Simulation summary

rhombohedral CdIn₄As₄Se (R3m, no. 160) by r²SCAN → cell volume per atom 28.6 Å^3/atom